With PBEsol, we obtain for InAlP2 in P-4m2 (+2.4% uniaxial strain along [001]) an E_strain of 2.771 meV/atom and a uniaxial normal stress (compression negative) of 1.687 GPa.
Calculations on In3GaS6 in R3 (-3% biaxial strain in the (0001) plane) with MACE-MPA-0 (machine-learned potential) yield an E_strain of 19.28 meV/atom and a mean in-plane normal stress in the tension-positive convention of -4.900 GPa.
With PBEsol, we obtain for TaNbC2 in R-3m (+1% uniaxial strain along [11-20]) a mean density of states in a window of roughly ±0.2 eV centred on EF of 0.340 states/eV per atom, an average electron speed at the Fermi level of 7.571 10⁵ m/s, an E_strain of 1.686 meV/atom and a uniaxial normal stress (compression negative) of 5.030 GPa.
With PBEsol, we obtain for Pb3SnNb2O9 in P4/mmm (on the lattice of Pb3SnTi2O9) a mean density of states in a window of roughly ±0.4 eV centred on EF of 0.268 states/eV per atom.
Calculations on Ba3CdTa2O9 in P-3m1, no. 164 with PBE yield a volume per atom of 15.0 Å^3/atom.
Calculations on a sheet of TiSnS4 with AM05 (remark: doubtful) yield an E_vac − EF of 6.32 eV.
With PBEsol, we obtain for GaAlS3 in Cm, no. 8 a volume per atom of 18.8 Å^3/atom.
Experimentally, Cu2O (Pn-3m) has a band gap of 2.1 eV (298 K). With PBE+SOC, we obtain for cuprite (Cu2O) a calculated minimum direct band gap of 0.518 eV.
Calculations on La2RuAlO6 in P4/mmm with LAK (remark: doubtful: it includes the strain energy of another functional's geometry) yield an enthalpy of formation of -2.97 eV atom⁻¹.
With PBE, we obtain for GeSi2O6 in C222, no. 21 (remark: doubtful) a direction-averaged hole mass mh (harmonic mean) of 2.857 m_0.
With PBE, we obtain for TlAl2 in P-3m1, no. 164 a mean density of states in a window of roughly ±0.2 eV centred on EF of 0.448 states/eV per atom and an average electron speed at the Fermi level of 11.50 10⁵ m/s.
Calculations on CdZnTe2 in R-3m, no. 166 with SevenNet-0 (machine-learned potential) yield an enthalpy of formation of -0.26 eV atom⁻¹.
With HSE06, we obtain for Ba3ZrTi2O9 in Pmm2 a calculated minimum direct band gap of 4.000 eV.
Experimentally, AlN (P63mc) has a band gap of 6.23 eV (300 K). With mBJ, we obtain for w-AlN a calculated minimum direct band gap of 5.331 eV.
Calculations on GdTl9Te6 in I4/m with PBE+U yield a volume per atom of 34.4 Å^3/atom.
Calculations on La2PtAuAl6 in Cm, no. 8 with PBEsol yield a lattice parameter a of 11.61 Å, a lattice constant b of 4.341 Å, a c of 8.693 Å, a calculated density of 6.796 g cm⁻³, a mean nearest-neighbour distance of 2.627 Å and a conventional unit-cell parameter β of 112.0 deg.